MgO(100) (clean surface), surface Mg atom (bonded to 5 O; 2.2 Å below the adsorbate-free surface's top heavy atom) beside intact adsorbed TiCl4, adsorbed at a surface density of 0.71 × 10¹⁴ per cm²
functional: r2SCAN on r2SCAN+rVV10 geometries
remark: a bond of the surface opens
initial-state Bader charge of Mg (no core hole): 1.66 e
Bader charge of Mg with the core hole (hole charge included): 2.26 e

the gas-phase dissociative electron attachment e⁻ + SiMe2(OSiMe3)2 → SiMe2(OSiMe3)⁻ + OSiMe3, parent molecule: octamethyltrisiloxane
functional: ωB97M-V//ωB97X-D3(BJ)
remark: not checked against measurements
thermodynamic threshold (T = 0 K): 4.99 eV

scandium- and antimony-doped TiO2 anatase (1 Sc and 1 Sb in place of titanium in 8 formula units), stress-free Cm phase, most stable arrangement tested, ideal anatase frame with a ≤ b
functional: r2SCAN+rVV10
remark: not checked against measurements
a-axis lattice constant: 3.812 Å
cell length b: 3.815 Å
c: 9.723 Å
V/f.u.: 35.35 Å^3
largest absolute difference between a cell angle and 90°: 0.1 °

clean Rh(111), surface Rh atom (bonded to 9 Rh, and to O of the adsorbate; 0.1 Å above the adsorbate-free surface's top heavy atom; one of 4 alike) beside reacted RuO4 (split into O3Ru (on Rh) and O (on Rh)), adsorbed at a surface density of 1.01 × 10¹⁴ per cm²
functional: r2SCAN on r2SCAN+rVV10 geometries
remark: other products may be lower
initial-state Bader charge of Rh (no core hole): 0.20 e
Bader charge of Rh with the core hole (hole charge included): 0.06 e
initial-state Rh 3d5/2 CLS range over like atoms (max − min): 0.23 eV

a-InGaZnO4 at a low density of 5.24 g/cm³, O atom (bonded to 1 In, 2 Ga and 1 Zn; 2.98 Å from the defect) at an O vacancy (charge 0; the missing O was bonded to 1 In, 1 Ga and 1 Zn; nearest metals Ga at 1.5 Å, In at 1.9 Å, Zn at 3.0 Å, Zn at 3.4 Å and Zn at 3.7 Å)
functional: r²SCAN
remark: not checked against measurements; a learned potential made the glass; with the core hole its sign may differ
ΔE_B(O 1s, initial state) with respect to the pristine-film O average: 0.34 eV
O 1s binding energy shift in the initial-state approximation, relative to the same atom without the defect: -0.13 eV

bare W(110), MoOCl4 adsorbed on a full inhibitor layer of pyridine (bound by pyridine → C5H4N* + ½ H2; 4.7 per nm²), 1.48 nm² cell
functional: r2SCAN+rVV10
remark: the adsorbed precursor is ionized, so this holds only at about one per cell
closest approach of the molecule's Cl to any inhibitor H atom: 2.66 Å
elevation of the precursor's Mo above the highest non-hydrogen atom of the undisturbed layer: 2.1 Å
net Bader charge of the adsorbed molecule: -0.92 e

interstitial O at the asymmetric 70° grain boundary (10 -6 -4 1)/(8 -6 -2 -9) in hcp Ru, site ranked 100 of 137 from the most stable by a learned potential, 0.99 solute atoms per nm²
functional: r²SCAN
remark: not checked against measurements
binding energy relative to the solute's most stable bulk Ru site, negative when bound: -0.77 eV

HCOOH adsorbed on Mo(110)
functional: optB88-vdW//rev-vdW-DF2
remark: the same calculation in rev-vdW-DF2 missed its lab check on binding energies
harmonic ΔG_ads at 200 °C, 10 Pa: -0.40 eV
harmonic ΔG_ads at 300 °C, 10 Pa: -0.13 eV
harmonic ΔG_ads at 400 °C, 10 Pa: 0.14 eV

amorphous SiO2 with an areal OH density of 4.1 groups/nm², reaction O-H* + HfCl4 → O-HfCl3* + HCl (first ligand exchange), in-plane supercell area 1.45 nm²
functional: RPBE//r2SCAN+rVV10
remark: r2SCAN+rVV10 missed its lab check on barriers; one patch of a glass that a learned potential made; the reference surface relaxed to a lower form
activation energy with respect to the adsorbed reactant: 0.56 eV
transition state energy with respect to the isolated reactants: 0.63 eV
reverse activation barrier measured from the adsorbed final state: 0.32 eV
ΔE‡_overall, largest rise from any state to a subsequent one, desorption step included: 0.63 eV

isolated neutral Cr–La atom pair, state: lowest found, energy reference: free atoms
functional: scalar-relativistic r2SCAN
remark: not checked against measurements
V(r = 0.3 Å): 8384.0 eV
V(r = 0.35 Å): 5659.9 eV
V(r = 0.4 Å): 3975.5 eV
V(r = 0.45 Å): 2842.1 eV
V(r = 0.5 Å): 2031.9 eV
V(r = 0.6 Å): 1089.8 eV

ScF3(100), fivefold site, reaction Sc* + 3 F* + 3 Hacac(g) → Sc vacancy + Sc(acac)3(g) + 3 HF(g) at a top Sc atom (originally bonded to 5 F), 1.62 nm² slab cell
functional: r2SCAN+rVV10
remark: this method missed its lab check on which materials etch; the vacancy's form may be peculiar to r2SCAN+rVV10
energy of the overall reaction per atom removed: 4.13 eV

β-Si3N4(0001) with 6.0 OH and 6.0 NH per nm², band of the N-H stretch of hydrogen-bonded NH bonded to two Si (9 modes per cell), 1.5 nm² cell
functional: rev-vdW-DF2
remark: not checked against measurements
integrated IR absorption intensity per cell, polarised along the surface normal: 86 km/mol

hydroxylated monoclinic HfO2(-111), with 2.3 terminal OH and 2.3 bridging OH per nm², reaction O-Hf(C5H5)(NMe2)2* + O3 → O-Hf(C5H5)(NMe2)(NMeCH2-OOOH)* (oxidant's insertion; following O-H* + HfCp(NMe2)3 → O-Hf(C5H5)(NMe2)2* + HNMe2; the grafted Hf is bonded to two O of the surface), 1.31 nm² cell
functional: transition-state theory on r2SCAN+rVV10
remark: not checked against measurements; a barrierless path may exist; a higher saddle may lie on the way; an electron probably moves on adsorption; one determinant describes ozone poorly; the surface has already gained unpaired spins
log10 of the surface reaction rate constant in s⁻¹, starting from the adsorbed state, at 100 °C: -2.7
log10 of the surface reaction rate constant in s⁻¹, starting from the adsorbed state, at 200 °C: 0.7
log10 of the surface reaction rate constant in s⁻¹, starting from the adsorbed state, at 300 °C: 2.9
log10 of the surface reaction rate constant in s⁻¹, starting from the adsorbed state, at 400 °C: 4.5

TaCl5 adsorbed on H-terminated Si(110), with one H on each top Si atom, not dissociated, surface concentration 0.80E14 cm-2
functional: RPBE-D3//r2SCAN+rVV10
remark: not checked against measurements
adsorption energy E_ads (negative = exothermic): -0.46 eV

tetragonal HfSiO4 (I41/amd, no. 141), N_O-V_O pair, charge +2, spin 1/2, about Cs symmetry, nucleus: Hf with 6 O at 2.04 to 2.32 Å and 1 N at 2.20 Å, 2.2 Å from the atom with the most spin
functional: PBEsol on HSE06 geometries
spin density integrated over the atom's Voronoi cell: -0.007 electrons

amorphous Al2O3 with 7.2 OH per nm², tricarbonyl(cycloheptatriene)molybdenum adsorbed, 1.11 nm² cell, gas at 10 Pa
functional: transition-state theory on rev-vdW-DF2//r2SCAN+rVV10
remark: not checked against measurements; one patch of a glass that a learned potential made; the slab has a lower form
log10 of the equilibrium fractional coverage by the intact molecule at 250 °C, ignoring reactions: -6.3

bixbyite In2O3, Cu_In defect, at the In site with 6 O neighbors (average distance 2.19 Å), spin moment 2 μB in the 0 charge state and 1 μB in the -1 charge state, with the 0 charge state in a metastable structure
functional: r²SCAN
remark: this method missed its lab check
(0/-) CTL above the VBM: 1.36 eV
(0/-) CTL below the CBM: 0.31 eV

RuAl(110) (clean surface), Zn atom (in CH3Zn; bonded to C, and to 2 Ru of the surface) of reacted ZnMe2 (split into CH3Zn (on Ru) and CH3 (on Al and Ru)), adsorbed at a surface density of 1.00 × 10¹⁴ per cm²
functional: r2SCAN ΔSCF on r2SCAN+rVV10 geometries
remark: its lab check passed, but had no case like this; its calibration, in a metal, may not carry over; other products may be lower
E_B(Zn 2p3/2) (E_F = 0, calibrated to one experimental line): 1020.84 eV

reaction Ni(Me-amd)2* → Ni(CH3NC(CH3)NCH2)(Me-amd)* + H* on Ni-terminated δ-Ni2Si(100) (axes b < a < c), Me-amd: N,N'-dimethylacetamidinate
functional: RPBE//rev-vdW-DF2
barrier height from the adsorbed reactant to the transition state: 0.98 eV
TS energy vs. gas-phase reactant: -0.93 eV

non-crystalline In–Ga–Zn oxide with [In]:[Ga]:[Zn] = 1:2:1, O atom (bonded to 1 Ga and 2 Zn; to 1 Ga and 3 Zn without the defect; 3.81 Å from the defect) at an O vacancy (charge +2; the missing O was bonded to 3 Ga; nearest metals Ga at 2.0 Å, Ga at 2.1 Å, Ga at 2.2 Å, Zn at 2.7 Å and Zn at 3.1 Å)
functional: r²SCAN
remark: such values missed their lab check; a learned potential made the glass
¹⁷O quadrupolar coupling constant C_Q: 3.28 MHz
η_Q: 0.60

wurtzite GaN (P63mc), Ru on Ga's site, net spin 3 μB at charge 0 and 4 μB at charge -1, in a metastable form at charge 0
functional: HSE
remark: a lower electronic state was found; the spin is unsure; the carrier changes its orbital on the way; from an extrapolated curve; such barriers missed their lab check, and real ones can be far lower
E_b,n (classical, CC diagram, q = 0 before capture): 0.01 eV
classical hole trapping barrier from configuration-coordinate potential energy curves, defect charge -1 before capture: 2.14 eV

cubic Nb (Im-3m, no. 229), free-standing (110) nanofilm (thickness 0.94 nm), [1-1-1] transport, 4 ML slab, 300 K
functional: PBEsol + non-self-consistent spin-orbit coupling on rescaled r2SCAN geometries
remark: not checked against measurements
ballistic electrical conductance per unit width with a rigid -0.2 eV shift of the Fermi level: 18.9 G₀/nm
ballistic electrical conductance per unit width with a rigid -0.1 eV shift of the Fermi level: 17.9 G₀/nm
ballistic electrical conductance per unit width with a rigid +0.1 eV shift of the Fermi level: 15.2 G₀/nm
ballistic electrical conductance per unit width with a rigid +0.2 eV shift of the Fermi level: 14.9 G₀/nm

initially bare NiSi(010), in the setting Pnma, whose b is the shortest axis, after adsorbing 0.9 H per nm², 1.13 nm² cell
functional: r2SCAN+rVV10
remark: from a provisional projection; the starting surface has a lower form
mean H-Si ICOHP for added hydrogen bonded to 1 Si: -5.93 eV
average H–Si ICOBI of added H atoms coordinated to 1 Si: 0.87

reaction 2 Ru(Me-amd)2(CO)2(g) + 9 SiH2Cl2(g) → Ru2Si3(s) + 6 SiHCl3(g) + 4 CH3NCCH2(g) + 4 HCN(g) + 4 CO(g) + 12 H2(g), Me-amd: N,N'-dimethylacetamidinate
functional: CCSD(T) with measured sublimation enthalpies and rev-vdW-DF2's formation energy of the solid
reaction enthalpy at 298 K: 10.07 eV